Relaxed structures from a DFT study of W at the Σ11 (332)[1-10] symmetric tilt grain boundary in fcc Cu

They can include metastable forms and reference structures, such as a clean host or a free molecule. Learned potentials proposed many of the starting structures, and made any amorphous part.

A slab (247 Cu and 1 W atoms), relaxed in r2SCAN with the first 40 atoms held:
248
Lattice="10.1135 0 0 5.0567 11.8591 0 0 0 36.2" pbc="T T F"
Cu 3.795 3.041 16.538
Cu 6.323 3.041 16.538
Cu 8.852 3.041 16.538
Cu 11.379 3.041 16.538
Cu 2.531 0.816 16.65
Cu 5.059 0.816 16.65
Cu 7.587 0.816 16.65
Cu 10.115 0.816 16.65
Cu 6.323 10.397 17.02
Cu 8.852 10.397 17.02
Cu 11.379 10.397 17.02
Cu 13.908 10.397 17.02
Cu 3.795 6.149 17.54
Cu 6.323 6.149 17.54
Cu 8.852 6.149 17.54
Cu 11.379 6.149 17.54
Cu 5.059 8.313 17.496
Cu 7.587 8.313 17.496
Cu 10.115 8.313 17.496
Cu 12.644 8.313 17.496
Cu 1.266 0.22 18.663
Cu 3.795 0.22 18.663
Cu 6.323 0.22 18.663
Cu 8.852 0.22 18.663
Cu 2.531 2.384 18.707
Cu 5.059 2.384 18.707
Cu 7.587 2.384 18.707
Cu 10.115 2.384 18.707
Cu 3.795 4.467 19.183
Cu 6.323 4.467 19.183
Cu 8.852 4.467 19.183
Cu 11.379 4.467 19.183
Cu 5.059 6.745 19.553
Cu 7.587 6.745 19.553
Cu 10.115 6.745 19.553
Cu 12.644 6.745 19.553
Cu 6.323 8.971 19.665
Cu 8.852 8.971 19.665
Cu 11.379 8.971 19.665
Cu 13.908 8.971 19.665
Cu 6.32 11.563 6.495
Cu 8.848 11.563 6.495
Cu 11.377 11.563 6.495
Cu 13.905 11.563 6.495
Cu 5.056 9.448 6.797
Cu 7.584 9.448 6.797
Cu 10.112 9.448 6.797
Cu 12.641 9.448 6.797
Cu 3.792 7.311 7.147
Cu 6.32 7.311 7.147
Cu 8.849 7.311 7.147
Cu 11.377 7.311 7.148
Cu 2.528 5.165 7.499
Cu 5.056 5.165 7.499
Cu 7.584 5.165 7.499
Cu 10.113 5.165 7.499
Cu 3.793 3.02 7.851
Cu 6.321 3.02 7.85
Cu 8.849 3.02 7.851
Cu 11.378 3.02 7.85
Cu 2.528 0.906 8.238
Cu 5.056 0.905 8.238
Cu 7.585 0.905 8.238
Cu 10.113 0.906 8.238
Cu 6.321 10.574 8.701
Cu 8.85 10.574 8.7
Cu 11.378 10.574 8.701
Cu 13.907 10.574 8.7
Cu 5.058 8.391 9.038
Cu 7.586 8.391 9.038
Cu 10.114 8.391 9.039
Cu 12.643 8.391 9.039
Cu 3.793 6.219 9.392
Cu 6.322 6.219 9.393
Cu 8.85 6.219 9.393
Cu 11.378 6.219 9.393
Cu 2.53 4.052 9.755
Cu 5.059 4.052 9.755
Cu 7.587 4.052 9.755
Cu 10.115 4.052 9.755
Cu 1.267 1.911 10.168
Cu 3.795 1.911 10.167
Cu 6.323 1.911 10.167
Cu 8.852 1.911 10.167
Cu 5.06 11.649 10.591
Cu 7.589 11.649 10.591
Cu 10.117 11.649 10.591
Cu 12.645 11.649 10.591
Cu 6.324 9.474 10.937
Cu 8.852 9.474 10.936
Cu 11.381 9.474 10.937
Cu 13.91 9.474 10.936
Cu 5.06 7.298 11.287
Cu 7.588 7.298 11.287
Cu 10.117 7.298 11.287
Cu 12.645 7.298 11.287
Cu 3.796 5.125 11.655
Cu 6.324 5.125 11.655
Cu 8.853 5.125 11.655
Cu 11.381 5.125 11.654
Cu 2.531 2.976 12.063
Cu 5.059 2.975 12.063
Cu 7.587 2.975 12.063
Cu 10.115 2.976 12.063
Cu 1.265 0.861 12.524
Cu 3.793 0.861 12.523
Cu 6.322 0.861 12.522
Cu 8.85 0.861 12.524
Cu 5.057 10.546 12.852
Cu 7.585 10.546 12.852
Cu 10.113 10.546 12.85
Cu 12.642 10.546 12.851
Cu 3.792 8.378 13.187
Cu 6.32 8.378 13.188
Cu 8.849 8.378 13.187
Cu 11.377 8.378 13.188
Cu 5.056 6.207 13.546
Cu 7.585 6.207 13.546
Cu 10.114 6.207 13.546
Cu 12.641 6.207 13.545
Cu 3.793 4.03 13.946
Cu 6.322 4.029 13.945
Cu 8.85 4.03 13.946
Cu 11.378 4.029 13.945
Cu 2.53 1.956 14.467
Cu 5.058 1.955 14.467
Cu 7.586 1.956 14.468
Cu 10.114 1.956 14.467
Cu 6.323 11.606 14.767
Cu 8.851 11.606 14.767
Cu 11.379 11.605 14.765
Cu 13.907 11.605 14.767
Cu 5.058 9.427 15.109
Cu 7.587 9.427 15.109
Cu 10.115 9.427 15.109
Cu 12.643 9.428 15.11
Cu 3.794 7.3 15.439
Cu 6.323 7.301 15.44
Cu 8.852 7.3 15.439
Cu 11.38 7.301 15.441
Cu 2.53 5.069 15.775
Cu 5.06 5.069 15.776
Cu 7.587 5.069 15.776
Cu 10.116 5.069 15.775
Cu 5.06 11 20.43
Cu 7.586 10.999 20.43
Cu 10.116 10.999 20.426
Cu 12.643 10.999 20.426
Cu 1.267 1.372 20.76
Cu 3.795 1.371 20.764
Cu 6.323 1.371 20.766
Cu 8.852 1.371 20.764
Cu 2.53 3.499 21.095
Cu 5.06 3.498 21.096
Cu 7.586 3.497 21.095
Cu 10.115 3.498 21.095
Cu 3.795 5.675 21.437
Cu 6.323 5.677 21.438
Cu 8.851 5.675 21.437
Cu 11.379 5.676 21.437
Cu 5.059 7.889 21.731
Cu 7.586 7.89 21.73
Cu 10.114 7.884 21.738
Cu 12.644 7.885 21.738
Cu 6.322 9.959 22.26
Cu 8.852 9.962 22.257
Cu 11.378 9.958 22.256
Cu 13.905 9.962 22.257
Cu 2.528 0.281 22.658
Cu 5.058 0.278 22.658
Cu 7.584 0.278 22.658
Cu 10.114 0.281 22.659
Cu 3.789 2.449 23.018
Cu 8.851 2.448 23.018
Cu 1.264 2.45 23.014
Cu 6.32 2.452 23.021
Cu 2.528 4.618 23.355
Cu 5.055 4.617 23.355
Cu 7.588 4.617 23.355
Cu 10.114 4.617 23.355
Cu 3.795 6.794 23.677
Cu 6.321 6.791 23.676
Cu 8.847 6.794 23.676
Cu 11.378 6.79 23.685
Cu 5.055 8.904 24.139
Cu 7.588 8.905 24.138
Cu 10.115 8.905 24.143
Cu 12.643 8.904 24.144
Cu 6.323 11.055 24.544
Cu 8.851 11.056 24.546
Cu 13.909 11.057 24.547
Cu 11.38 11.053 24.55
Cu 2.528 1.369 24.918
Cu 5.057 1.367 24.917
Cu 7.588 1.366 24.918
Cu 10.118 1.371 24.919
Cu 3.797 3.538 25.267
Cu 6.323 3.546 25.273
Cu 8.849 3.538 25.268
Cu 11.381 3.55 25.279
Cu 2.536 5.722 25.622
Cu 5.062 5.727 25.608
Cu 7.582 5.727 25.608
Cu 10.109 5.721 25.621
Cu 3.795 7.848 26.043
Cu 6.322 7.848 26.031
Cu 8.848 7.846 26.041
Cu 11.378 7.835 26.043
Cu 5.06 9.987 26.444
Cu 7.583 9.986 26.443
Cu 10.116 9.979 26.448
Cu 12.639 9.979 26.448
Cu 1.264 0.287 26.809
Cu 3.797 0.282 26.806
Cu 6.32 0.289 26.814
Cu 8.844 0.282 26.806
Cu 2.543 2.447 27.184
Cu 10.101 2.447 27.185
Cu 5.063 2.453 27.171
Cu 7.58 2.452 27.171
Cu 3.827 4.636 27.497
Cu 6.321 4.645 27.498
Cu 8.814 4.636 27.498
W 11.378 4.667 27.663
Cu 5.063 6.845 27.968
Cu 7.576 6.845 27.968
Cu 10.102 6.883 28.003
Cu 12.649 6.884 28.003
Cu 6.32 8.957 28.358
Cu 8.833 8.98 28.351
Cu 11.376 8.983 28.361
Cu 13.92 8.981 28.351
Cu 5.064 11.108 28.707
Cu 7.576 11.108 28.706
Cu 10.108 11.099 28.71
Cu 12.645 11.099 28.71
Cu 1.263 1.377 29.071
Cu 3.806 1.368 29.068
Cu 6.32 1.37 29.074
Cu 8.834 1.368 29.066
Cu 5.073 3.499 29.421
Cu 7.567 3.499 29.419
Cu 2.548 3.485 29.519
Cu 10.092 3.485 29.52
Cu 3.799 5.613 29.695
Cu 6.319 5.626 29.707
Cu 8.839 5.613 29.696
Cu 11.376 5.684 29.878

A slab (247 Cu and 1 W atoms), relaxed in r2SCAN with the first 40 atoms held:
248
Lattice="10.1135 0 0 5.0567 11.8591 0 0 0 36.2" pbc="T T F"
Cu 3.795 3.041 16.538
Cu 6.323 3.041 16.538
Cu 8.852 3.041 16.538
Cu 11.379 3.041 16.538
Cu 2.531 0.816 16.65
Cu 5.059 0.816 16.65
Cu 7.587 0.816 16.65
Cu 10.115 0.816 16.65
Cu 6.323 10.397 17.02
Cu 8.852 10.397 17.02
Cu 11.379 10.397 17.02
Cu 13.908 10.397 17.02
Cu 3.795 6.149 17.54
Cu 6.323 6.149 17.54
Cu 8.852 6.149 17.54
Cu 11.379 6.149 17.54
Cu 5.059 8.313 17.496
Cu 7.587 8.313 17.496
Cu 10.115 8.313 17.496
Cu 12.644 8.313 17.496
Cu 1.266 0.22 18.663
Cu 3.795 0.22 18.663
Cu 6.323 0.22 18.663
Cu 8.852 0.22 18.663
Cu 2.531 2.384 18.707
Cu 5.059 2.384 18.707
Cu 7.587 2.384 18.707
Cu 10.115 2.384 18.707
Cu 3.795 4.467 19.183
Cu 6.323 4.467 19.183
Cu 8.852 4.467 19.183
Cu 11.379 4.467 19.183
Cu 5.059 6.745 19.553
Cu 7.587 6.745 19.553
Cu 10.115 6.745 19.553
Cu 12.644 6.745 19.553
Cu 6.323 8.971 19.665
Cu 8.852 8.971 19.665
Cu 11.379 8.971 19.665
Cu 13.908 8.971 19.665
Cu 6.32 11.563 6.496
Cu 8.849 11.564 6.495
Cu 11.377 11.563 6.495
Cu 13.905 11.563 6.495
Cu 5.056 9.448 6.797
Cu 7.585 9.448 6.798
Cu 10.113 9.448 6.797
Cu 12.641 9.448 6.797
Cu 3.792 7.311 7.146
Cu 6.321 7.311 7.148
Cu 8.849 7.311 7.147
Cu 11.377 7.311 7.148
Cu 2.528 5.165 7.499
Cu 5.056 5.165 7.499
Cu 7.585 5.165 7.5
Cu 10.113 5.165 7.5
Cu 3.793 3.021 7.851
Cu 6.321 3.021 7.851
Cu 8.85 3.021 7.851
Cu 11.378 3.02 7.85
Cu 2.529 0.906 8.239
Cu 5.057 0.906 8.238
Cu 7.585 0.906 8.239
Cu 10.113 0.905 8.239
Cu 6.322 10.575 8.701
Cu 8.85 10.575 8.7
Cu 11.379 10.574 8.701
Cu 13.907 10.575 8.7
Cu 5.058 8.391 9.039
Cu 7.587 8.391 9.039
Cu 10.115 8.391 9.039
Cu 12.644 8.391 9.038
Cu 3.793 6.219 9.393
Cu 6.322 6.219 9.393
Cu 8.85 6.219 9.393
Cu 11.379 6.219 9.393
Cu 2.531 4.052 9.755
Cu 5.059 4.052 9.755
Cu 7.587 4.052 9.756
Cu 10.116 4.052 9.755
Cu 1.267 1.911 10.167
Cu 3.795 1.911 10.168
Cu 6.324 1.911 10.167
Cu 8.852 1.911 10.168
Cu 5.06 11.649 10.592
Cu 7.589 11.649 10.592
Cu 10.117 11.65 10.591
Cu 12.645 11.649 10.591
Cu 6.325 9.474 10.936
Cu 8.853 9.474 10.937
Cu 11.381 9.473 10.936
Cu 13.91 9.474 10.936
Cu 5.061 7.298 11.287
Cu 7.589 7.298 11.287
Cu 10.117 7.298 11.287
Cu 12.645 7.298 11.287
Cu 3.796 5.125 11.654
Cu 6.325 5.125 11.655
Cu 8.854 5.125 11.655
Cu 11.381 5.125 11.654
Cu 2.53 2.976 12.063
Cu 5.059 2.976 12.063
Cu 7.587 2.976 12.063
Cu 10.116 2.976 12.063
Cu 1.265 0.861 12.523
Cu 3.794 0.861 12.524
Cu 6.322 0.862 12.523
Cu 8.85 0.861 12.524
Cu 5.057 10.546 12.852
Cu 7.585 10.546 12.852
Cu 10.114 10.547 12.85
Cu 12.641 10.546 12.85
Cu 3.792 8.378 13.187
Cu 6.32 8.378 13.187
Cu 8.848 8.378 13.188
Cu 11.377 8.378 13.188
Cu 5.056 6.207 13.545
Cu 7.585 6.207 13.545
Cu 10.114 6.207 13.546
Cu 12.64 6.207 13.545
Cu 3.793 4.03 13.945
Cu 6.322 4.029 13.946
Cu 8.85 4.03 13.946
Cu 11.378 4.03 13.946
Cu 2.53 1.956 14.468
Cu 5.057 1.956 14.468
Cu 7.586 1.956 14.468
Cu 10.114 1.956 14.468
Cu 6.323 11.606 14.767
Cu 8.851 11.605 14.766
Cu 11.379 11.606 14.767
Cu 13.908 11.605 14.767
Cu 5.059 9.426 15.11
Cu 7.587 9.427 15.11
Cu 10.116 9.428 15.108
Cu 12.644 9.428 15.109
Cu 3.795 7.3 15.439
Cu 6.324 7.3 15.438
Cu 8.853 7.3 15.439
Cu 11.381 7.301 15.441
Cu 2.531 5.069 15.775
Cu 5.059 5.069 15.776
Cu 7.587 5.069 15.776
Cu 10.116 5.069 15.775
Cu 5.058 11 20.43
Cu 7.587 11 20.43
Cu 10.116 10.998 20.43
Cu 12.643 10.998 20.43
Cu 1.266 1.37 20.765
Cu 3.795 1.368 20.765
Cu 6.323 1.371 20.765
Cu 8.852 1.368 20.765
Cu 2.53 3.496 21.095
Cu 5.061 3.499 21.089
Cu 7.585 3.499 21.089
Cu 10.116 3.496 21.095
Cu 3.793 5.676 21.436
Cu 6.324 5.676 21.435
Cu 8.853 5.676 21.436
Cu 11.38 5.677 21.436
Cu 5.057 7.885 21.735
Cu 7.588 7.886 21.734
Cu 10.117 7.89 21.736
Cu 12.643 7.889 21.736
Cu 6.322 9.957 22.252
Cu 8.849 9.963 22.263
Cu 11.379 9.965 22.266
Cu 13.908 9.961 22.263
Cu 2.528 0.279 22.662
Cu 5.056 0.279 22.663
Cu 7.587 0.278 22.662
Cu 10.114 0.278 22.663
Cu 1.264 2.449 23.02
Cu 6.321 2.449 23.015
Cu 3.797 2.454 23.011
Cu 8.845 2.454 23.01
Cu 5.057 4.617 23.348
Cu 7.586 4.617 23.349
Cu 2.528 4.615 23.355
Cu 10.114 4.615 23.354
Cu 3.79 6.789 23.677
Cu 6.321 6.788 23.676
Cu 8.853 6.79 23.676
Cu 11.378 6.79 23.683
Cu 5.058 8.9 24.137
Cu 7.587 8.9 24.137
Cu 10.115 8.906 24.144
Cu 12.643 8.906 24.145
Cu 6.324 11.049 24.549
Cu 8.857 11.053 24.556
Cu 11.381 11.058 24.559
Cu 13.904 11.053 24.557
Cu 2.54 1.374 24.922
Cu 5.063 1.377 24.916
Cu 7.584 1.376 24.916
Cu 10.107 1.373 24.921
Cu 11.38 3.541 25.273
Cu 3.799 3.554 25.267
Cu 6.324 3.552 25.263
Cu 8.849 3.553 25.266
Cu 2.525 5.712 25.614
Cu 5.059 5.724 25.607
Cu 7.588 5.723 25.607
Cu 10.121 5.713 25.614
Cu 3.783 7.825 26.03
Cu 6.323 7.834 26.034
Cu 8.862 7.825 26.029
Cu 11.379 7.841 26.042
Cu 5.035 9.952 26.454
Cu 7.611 9.952 26.455
Cu 10.122 9.976 26.46
Cu 12.636 9.975 26.46
Cu 3.827 0.287 26.825
Cu 6.322 0.296 26.809
Cu 8.817 0.286 26.825
W 1.266 0.273 26.925
Cu 2.542 2.5 27.185
Cu 5.062 2.475 27.164
Cu 7.58 2.474 27.165
Cu 10.1 2.499 27.186
Cu 3.802 4.667 27.507
Cu 6.321 4.658 27.501
Cu 8.84 4.666 27.506
Cu 11.377 4.663 27.513
Cu 5.059 6.85 27.966
Cu 7.583 6.849 27.965
Cu 10.113 6.836 27.971
Cu 12.642 6.835 27.971
Cu 8.867 8.938 28.367
Cu 11.378 8.942 28.38
Cu 13.889 8.938 28.366
Cu 6.321 8.961 28.354
Cu 10.132 11.089 28.72
Cu 12.623 11.09 28.719
Cu 5.025 11.073 28.816
Cu 7.617 11.073 28.816
Cu 3.801 1.399 29.061
Cu 6.32 1.394 29.056
Cu 8.839 1.399 29.062
Cu 1.264 1.405 29.178
Cu 5.058 3.534 29.408
Cu 7.584 3.534 29.408
Cu 2.532 3.553 29.425
Cu 10.109 3.553 29.426
Cu 3.8 5.653 29.717
Cu 6.321 5.653 29.71
Cu 8.841 5.654 29.717
Cu 11.377 5.651 29.727

A slab (248 Cu and 1 W atoms), relaxed in r2SCAN with the first 40 atoms held:
249
Lattice="10.1135 0 0 5.0567 11.8591 0 0 0 36.2" pbc="T T F"
Cu 3.795 3.041 16.538
Cu 6.323 3.041 16.538
Cu 8.852 3.041 16.538
Cu 11.379 3.041 16.538
Cu 2.531 0.816 16.65
Cu 5.059 0.816 16.65
Cu 7.587 0.816 16.65
Cu 10.115 0.816 16.65
Cu 6.323 10.397 17.02
Cu 8.852 10.397 17.02
Cu 11.379 10.397 17.02
Cu 13.908 10.397 17.02
Cu 3.795 6.149 17.54
Cu 6.323 6.149 17.54
Cu 8.852 6.149 17.54
Cu 11.379 6.149 17.54
Cu 5.059 8.313 17.496
Cu 7.587 8.313 17.496
Cu 10.115 8.313 17.496
Cu 12.644 8.313 17.496
Cu 1.266 0.22 18.663
Cu 3.795 0.22 18.663
Cu 6.323 0.22 18.663
Cu 8.852 0.22 18.663
Cu 2.531 2.384 18.707
Cu 5.059 2.384 18.707
Cu 7.587 2.384 18.707
Cu 10.115 2.384 18.707
Cu 3.795 4.467 19.183
Cu 6.323 4.467 19.183
Cu 8.852 4.467 19.183
Cu 11.379 4.467 19.183
Cu 5.059 6.745 19.553
Cu 7.587 6.745 19.553
Cu 10.115 6.745 19.553
Cu 12.644 6.745 19.553
Cu 6.323 8.971 19.665
Cu 8.852 8.971 19.665
Cu 11.379 8.971 19.665
Cu 13.908 8.971 19.665
Cu 2.526 1.851 6.003
Cu 6.299 11.577 6.362
Cu 8.869 11.578 6.363
Cu 11.393 11.547 6.475
Cu 13.889 11.548 6.476
Cu 5.046 9.445 6.787
Cu 10.122 9.445 6.786
Cu 12.641 9.44 6.77
Cu 7.584 9.462 6.784
Cu 3.792 7.315 7.135
Cu 6.327 7.33 7.138
Cu 8.842 7.33 7.138
Cu 11.374 7.315 7.134
Cu 2.527 5.177 7.464
Cu 5.072 5.197 7.489
Cu 7.584 5.178 7.491
Cu 10.095 5.196 7.489
Cu 6.331 3.035 7.844
Cu 8.837 3.035 7.843
Cu 3.817 3.058 7.784
Cu 11.35 3.058 7.784
W 2.527 0.872 8.216
Cu 5.085 0.907 8.21
Cu 7.585 0.902 8.242
Cu 10.084 0.909 8.209
Cu 6.301 10.538 8.684
Cu 8.87 10.538 8.683
Cu 11.383 10.568 8.69
Cu 13.901 10.567 8.689
Cu 5.047 8.376 9.039
Cu 7.586 8.38 9.035
Cu 10.124 8.376 9.04
Cu 12.642 8.389 9.028
Cu 3.784 6.207 9.38
Cu 6.32 6.221 9.392
Cu 8.85 6.22 9.392
Cu 11.385 6.206 9.38
Cu 2.529 4.038 9.744
Cu 5.055 4.057 9.744
Cu 10.116 4.056 9.744
Cu 7.586 4.06 9.754
Cu 1.247 1.924 10.19
Cu 3.811 1.924 10.188
Cu 6.325 1.917 10.165
Cu 8.847 1.918 10.165
Cu 5.058 11.644 10.579
Cu 7.588 11.636 10.613
Cu 10.117 11.645 10.58
Cu 12.644 11.649 10.584
Cu 6.324 9.465 10.939
Cu 8.851 9.463 10.94
Cu 11.379 9.472 10.929
Cu 13.909 9.472 10.928
Cu 5.055 7.294 11.284
Cu 7.587 7.292 11.287
Cu 10.12 7.293 11.284
Cu 12.644 7.291 11.28
Cu 3.795 5.122 11.648
Cu 11.38 5.122 11.648
Cu 6.321 5.123 11.653
Cu 8.854 5.123 11.653
Cu 2.53 2.977 12.072
Cu 5.067 2.983 12.076
Cu 7.586 2.975 12.062
Cu 10.106 2.982 12.077
Cu 1.263 0.86 12.531
Cu 3.795 0.861 12.531
Cu 6.319 0.859 12.515
Cu 8.852 0.859 12.515
Cu 5.058 10.545 12.844
Cu 10.112 10.545 12.845
Cu 12.642 10.546 12.846
Cu 7.585 10.539 12.865
Cu 3.79 8.377 13.182
Cu 6.32 8.375 13.187
Cu 8.849 8.375 13.188
Cu 11.379 8.378 13.183
Cu 5.054 6.208 13.542
Cu 7.586 6.204 13.543
Cu 10.116 6.207 13.543
Cu 12.641 6.204 13.545
Cu 3.795 4.03 13.946
Cu 11.378 4.03 13.946
Cu 6.327 4.033 13.953
Cu 8.845 4.033 13.953
Cu 2.53 1.957 14.472
Cu 5.061 1.955 14.47
Cu 7.587 1.954 14.462
Cu 10.113 1.955 14.47
Cu 6.322 11.604 14.768
Cu 8.852 11.604 14.768
Cu 11.38 11.605 14.762
Cu 13.908 11.605 14.763
Cu 5.058 9.426 15.108
Cu 7.587 9.422 15.118
Cu 10.117 9.427 15.107
Cu 12.644 9.427 15.107
Cu 3.794 7.301 15.438
Cu 6.324 7.299 15.437
Cu 8.853 7.298 15.437
Cu 11.382 7.301 15.438
Cu 2.531 5.067 15.778
Cu 5.058 5.07 15.773
Cu 7.587 5.071 15.784
Cu 10.116 5.069 15.774
Cu 5.059 10.999 20.428
Cu 7.587 10.998 20.427
Cu 10.116 10.999 20.428
Cu 12.644 10.998 20.426
Cu 1.266 1.371 20.764
Cu 3.795 1.371 20.763
Cu 6.324 1.371 20.764
Cu 8.851 1.371 20.764
Cu 2.53 3.498 21.094
Cu 5.058 3.498 21.093
Cu 7.586 3.498 21.094
Cu 10.115 3.498 21.094
Cu 3.794 5.676 21.436
Cu 6.322 5.675 21.437
Cu 8.851 5.675 21.437
Cu 11.379 5.676 21.436
Cu 5.057 7.885 21.736
Cu 7.586 7.885 21.734
Cu 10.114 7.885 21.735
Cu 12.642 7.884 21.736
Cu 6.322 9.959 22.258
Cu 8.849 9.959 22.257
Cu 11.378 9.959 22.257
Cu 13.906 9.959 22.257
Cu 2.528 0.277 22.657
Cu 5.056 0.278 22.657
Cu 7.584 0.276 22.657
Cu 10.112 0.277 22.657
Cu 1.263 2.448 23.015
Cu 3.791 2.448 23.016
Cu 6.32 2.449 23.015
Cu 8.848 2.448 23.015
Cu 2.528 4.616 23.352
Cu 5.056 4.616 23.353
Cu 7.585 4.616 23.352
Cu 10.114 4.616 23.353
Cu 3.793 6.79 23.68
Cu 6.321 6.79 23.68
Cu 8.85 6.79 23.68
Cu 11.378 6.79 23.68
Cu 5.058 8.905 24.14
Cu 7.587 8.904 24.139
Cu 10.116 8.905 24.14
Cu 12.644 8.904 24.14
Cu 6.324 11.054 24.548
Cu 8.853 11.055 24.548
Cu 11.381 11.054 24.548
Cu 13.91 11.054 24.548
Cu 2.532 1.368 24.916
Cu 5.06 1.368 24.916
Cu 7.588 1.368 24.915
Cu 10.117 1.368 24.916
Cu 3.796 3.543 25.267
Cu 6.324 3.543 25.267
Cu 8.853 3.543 25.267
Cu 11.382 3.543 25.267
Cu 2.532 5.719 25.612
Cu 5.06 5.719 25.613
Cu 7.588 5.719 25.612
Cu 10.117 5.719 25.612
Cu 3.795 7.839 26.036
Cu 6.323 7.84 26.035
Cu 8.852 7.84 26.035
Cu 11.38 7.839 26.035
Cu 5.059 9.981 26.448
Cu 7.587 9.981 26.447
Cu 10.115 9.981 26.448
Cu 12.644 9.981 26.447
Cu 1.265 0.288 26.81
Cu 3.793 0.288 26.81
Cu 6.322 0.288 26.81
Cu 8.85 0.288 26.809
Cu 2.53 2.46 27.166
Cu 5.058 2.46 27.165
Cu 7.586 2.46 27.164
Cu 10.115 2.46 27.165
Cu 3.793 4.644 27.502
Cu 6.321 4.644 27.502
Cu 8.85 4.644 27.502
Cu 11.378 4.644 27.502
Cu 5.057 6.834 27.965
Cu 7.585 6.834 27.964
Cu 10.113 6.834 27.965
Cu 12.641 6.834 27.964
Cu 6.321 8.949 28.352
Cu 8.849 8.949 28.352
Cu 11.377 8.949 28.352
Cu 13.906 8.949 28.352
Cu 5.056 11.093 28.703
Cu 7.584 11.093 28.703
Cu 10.113 11.093 28.703
Cu 12.641 11.094 28.703
Cu 1.264 1.38 29.056
Cu 3.792 1.38 29.056
Cu 6.32 1.38 29.055
Cu 8.848 1.38 29.055
Cu 2.527 3.517 29.407
Cu 5.056 3.518 29.406
Cu 7.584 3.517 29.406
Cu 10.112 3.517 29.406
Cu 3.792 5.633 29.708
Cu 6.32 5.633 29.708
Cu 8.848 5.632 29.707
Cu 11.376 5.633 29.708
